Calculated properties

When a Si-on-In substitution (Si_In) (site 2 of 2) in In2GaAlN4 (space group #82) (1 out of 8) is calculated with DFT-PBEsol, the calculated largest eigenvalue gap in the neighborhood of the Fermi level is 1.136 eV and the calculated energy gap between occupied and unoccupied states is 0.000 eV.